Calculated properties

With r²SCAN, we obtain for CaRh2PdB (P4/mmm) an abs(CQ) for B of 0.394 MHz and a maximum boron nuclear quadrupole resonance (NQR) frequency of 0.197 MHz.

Calculations on La4SbAs2S (Imma) with r²SCAN+rVV10 yield an abs(CQ) for S of 1.37 MHz and a maximum sulfur nuclear quadrupole resonance (NQR) frequency of 0.727 MHz.

With r²SCAN, we obtain for Ba2SrZn2 (P4/mbm) an abs(CQ) for Zn of 9.23 MHz and a maximum zinc nuclear quadrupole resonance (NQR) frequency of 2.62 MHz.

Calculations on HfTaNiSi2 (C2/m) with r²SCAN yield an abs(CQ) for Ta of 949 MHz, a maximum tantalum nuclear quadrupole resonance (NQR) frequency of 190 MHz, a Vzz at the Ni nucleus of 2.35 ×10²¹ V/m², a Ni-site field-gradient asymmetry parameter of 0.10, an abs(CQ) for Ni of 9.19 MHz and a maximum nickel nuclear quadrupole resonance (NQR) frequency of 4.60 MHz.

Calculations on LaMgCu2Zn (I-4m2) with r²SCAN yield an abs(CQ) for Mg of 3.98 MHz, a maximum magnesium nuclear quadrupole resonance (NQR) frequency of 1.19 MHz, a Vzz at the Cu nucleus of -4.37 ×10²¹ V/m², a Cu-site field-gradient asymmetry parameter of 0.51, an abs(CQ) for Cu of 23.2 MHz and a maximum copper nuclear quadrupole resonance (NQR) frequency of 12.1 MHz.

Calculations on BaZnBe2(BO3)2F2 (P-3) with r²SCAN yield an abs(CQ) for O of 3.59 MHz, a maximum oxygen nuclear quadrupole resonance (NQR) frequency of 0.950 MHz, a Vzz at the F nucleus of 4.70 ×10²¹ V/m² and a F-site field-gradient asymmetry parameter of 0.00.

With r²SCAN, we obtain for CaLaRu2Si4 (Pm) an abs(CQ) for La of 7.05 MHz and a maximum lanthanum nuclear quadrupole resonance (NQR) frequency of 1.44 MHz.

Calculations on Sc3NiCu2Zn3 (P-62m) with r²SCAN yield an abs(CQ) for Ni of 1.73 MHz, a maximum nickel nuclear quadrupole resonance (NQR) frequency of 0.866 MHz, a Vzz at the Cu nucleus of 2.33 ×10²¹ V/m², a Cu-site field-gradient asymmetry parameter of 0.00, an abs(CQ) for Cu of 12.4 MHz and a maximum copper nuclear quadrupole resonance (NQR) frequency of 6.20 MHz.

Calculations on LaPdPtGa (P-3m1) with r²SCAN yield an abs(CQ) for Pd of 137 MHz and a maximum palladium nuclear quadrupole resonance (NQR) frequency of 41.1 MHz.

Calculations on CrPt6Zn (P4/mmm) with r²SCAN yield an abs(CQ) for Zn of 1.08 MHz and a maximum zinc nuclear quadrupole resonance (NQR) frequency of 0.324 MHz.

Calculations on Ra2PI (R-3m) with r²SCAN+rVV10 yield an abs(CQ) for I of 28.0 MHz and a maximum iodine nuclear quadrupole resonance (NQR) frequency of 8.41 MHz.

With r²SCAN+U+rVV10, we obtain for HgCoBr4 (P-42c) an abs(CQ) for Br of 207 MHz and a maximum bromine nuclear quadrupole resonance (NQR) frequency of 113 MHz.

With r²SCAN+rVV10, we obtain for RbGeVTe3 (P21/m) an abs(CQ) for Ge of 36.1 MHz, a maximum germanium nuclear quadrupole resonance (NQR) frequency of 6.01 MHz, a Vzz at the V nucleus of 2.99 ×10²¹ V/m², a V-site field-gradient asymmetry parameter of 0.54, an abs(CQ) for V of 3.76 MHz and a maximum vanadium nuclear quadrupole resonance (NQR) frequency of 0.781 MHz.

Calculations on ScCu4Zn8 (I4/mmm) with r²SCAN yield an abs(CQ) for Cu of 11.6 MHz and a maximum copper nuclear quadrupole resonance (NQR) frequency of 6.38 MHz.

Calculations on Sr6InCr(BO3)6 (R-3) with r²SCAN+U yield an abs(CQ) for In of 67.0 MHz, a maximum indium nuclear quadrupole resonance (NQR) frequency of 11.2 MHz, a Vzz at the Cr nucleus of 0.96 ×10²¹ V/m², a Cr-site field-gradient asymmetry parameter of 0.00, an abs(CQ) for Cr of 3.47 MHz and a maximum chromium nuclear quadrupole resonance (NQR) frequency of 1.73 MHz.

With r²SCAN, we obtain for RbTaWO6 (Ima2) an abs(CQ) for Ta of 1023 MHz, a maximum tantalum nuclear quadrupole resonance (NQR) frequency of 217 MHz, a Vzz at the W nucleus of 34.7 ×10²¹ V/m² and a W-site field-gradient asymmetry parameter of 0.08.

With r²SCAN, we obtain for Zr2Ti2SbAs (I4mm) an abs(CQ) for Sb of 51.8 MHz, a maximum antimony nuclear quadrupole resonance (NQR) frequency of 15.5 MHz, a Vzz at the As nucleus of -0.67 ×10²¹ V/m², an As-site field-gradient asymmetry parameter of 0.00, an abs(CQ) for As of 5.01 MHz and a maximum arsenic nuclear quadrupole resonance (NQR) frequency of 2.50 MHz.

With r²SCAN, we obtain for La2Cu4Zn3Al (P-4m2) an abs(CQ) for Al of 2.16 MHz and a maximum aluminum nuclear quadrupole resonance (NQR) frequency of 0.648 MHz.

With r²SCAN+rVV10, we obtain for RuOF2 (Immm) an abs(CQ) for O of 1.81 MHz, a maximum oxygen nuclear quadrupole resonance (NQR) frequency of 0.544 MHz, a Vzz at the F nucleus of -13.5 ×10²¹ V/m² and a F-site field-gradient asymmetry parameter of 0.78.

Calculations on NbCoRh2 (P4/mmm) with r²SCAN yield an abs(CQ) for Co of 41.0 MHz, a maximum cobalt nuclear quadrupole resonance (NQR) frequency of 8.77 MHz, a Vzz at the Rh nucleus of 6.03 ×10²¹ V/m² and a Rh-site field-gradient asymmetry parameter of 0.98.

Calculations on NaBa4Bi3O (I4/mcm) with r²SCAN+rVV10 yield an abs(CQ) for Ba of 52.2 MHz, a maximum barium nuclear quadrupole resonance (NQR) frequency of 29.6 MHz, a Vzz at the O nucleus of -0.28 ×10²¹ V/m², an O-site field-gradient asymmetry parameter of 0.00, an abs(CQ) for O of 0.173 MHz and a maximum oxygen nuclear quadrupole resonance (NQR) frequency of 0.052 MHz.

Calculations on C14H12B2F8N2O2 (P21/c) with r²SCAN+rVV10 yield an abs(CQ) for O of 11.6 MHz, a maximum oxygen nuclear quadrupole resonance (NQR) frequency of 3.40 MHz, a Vzz at the N nucleus of -1.16 ×10²¹ V/m², a N-site field-gradient asymmetry parameter of 0.46, an abs(CQ) for N of 0.571 MHz and a maximum nitrogen nuclear quadrupole resonance (NQR) frequency of 0.493 MHz.

With r²SCAN+U, we obtain for NiGeAsO6 (P-31c) an abs(CQ) for Ge of 13.9 MHz, a maximum germanium nuclear quadrupole resonance (NQR) frequency of 2.31 MHz, a Vzz at the As nucleus of 2.10 ×10²¹ V/m², an As-site field-gradient asymmetry parameter of 0.00, an abs(CQ) for As of 15.8 MHz and a maximum arsenic nuclear quadrupole resonance (NQR) frequency of 7.89 MHz.

Calculations on C10H17NO3S (P-1) with r²SCAN+rVV10 yield an abs(CQ) for S of 1.50 MHz and a maximum sulfur nuclear quadrupole resonance (NQR) frequency of 0.751 MHz.

Calculations on Ba2NiRuO6 (P63/mmc) with r²SCAN+U yield an abs(CQ) for Ru of 14.1 MHz and a maximum ruthenium nuclear quadrupole resonance (NQR) frequency of 4.22 MHz.

With r²SCAN, we obtain for ScMgSi (I4/mmm) an abs(CQ) for Mg of 1.96 MHz, a maximum magnesium nuclear quadrupole resonance (NQR) frequency of 0.563 MHz, a Vzz at the Si nucleus of 0.87 ×10²¹ V/m² and a Si-site field-gradient asymmetry parameter of 0.00.

Calculations on BaPd4Sn2 (I4/mcm) with r²SCAN yield an abs(CQ) for Pd of 89.0 MHz, a maximum palladium nuclear quadrupole resonance (NQR) frequency of 23.6 MHz, a Vzz at the Sn nucleus of -8.92 ×10²¹ V/m² and a Sn-site field-gradient asymmetry parameter of 0.63.

With r²SCAN, we obtain for Sr8Pd2In (C2/m) an abs(CQ) for In of 18.3 MHz and a maximum indium nuclear quadrupole resonance (NQR) frequency of 3.04 MHz.

With r²SCAN, we obtain for La2Pd4InGe3 (P-4m2) an abs(CQ) for In of 203 MHz and a maximum indium nuclear quadrupole resonance (NQR) frequency of 33.8 MHz.

With r²SCAN, we obtain for NaAlMo2O8 (C2/c) an abs(CQ) for Al of 2.35 MHz, a maximum aluminum nuclear quadrupole resonance (NQR) frequency of 0.694 MHz, a Vzz at the Mo nucleus of 4.99 ×10²¹ V/m², a Mo-site field-gradient asymmetry parameter of 0.35, an abs(CQ) for Mo of 2.65 MHz and a maximum molybdenum nuclear quadrupole resonance (NQR) frequency of 0.778 MHz.

Calculations on Li6NICl2 (C2/m) with r²SCAN yield an abs(CQ) for I of 272 MHz, a maximum iodine nuclear quadrupole resonance (NQR) frequency of 80.5 MHz, a Vzz at the Cl nucleus of 2.12 ×10²¹ V/m², a Cl-site field-gradient asymmetry parameter of 0.70, an abs(CQ) for Cl of 4.20 MHz and a maximum chlorine nuclear quadrupole resonance (NQR) frequency of 2.26 MHz.

With r²SCAN, we obtain for CaLaMg2Co (P4/mmm) an abs(CQ) for La of 42.3 MHz, a maximum lanthanum nuclear quadrupole resonance (NQR) frequency of 9.06 MHz, a Vzz at the Mg nucleus of -2.85 ×10²¹ V/m², a Mg-site field-gradient asymmetry parameter of 0.21, an abs(CQ) for Mg of 13.7 MHz and a maximum magnesium nuclear quadrupole resonance (NQR) frequency of 4.07 MHz.